Formula, Symmetry, Theory, Result
cubic LiYAuIn, "F-43m, cubic", PBEsol, lowest zone-center optical phonon frequency (negative if imaginary) 117.2 cm⁻¹; mean κ_lat (T = 300 K) 3.529 W/m-K; directionally averaged lattice thermal conductivity at room temperature without isotope scattering 3.551 W/m-K
orthorhombic Ta5Pt3, "Cmmm, orthorhombic", HSE06, lowest zone-center optical phonon frequency (negative if imaginary) 57.32 cm⁻¹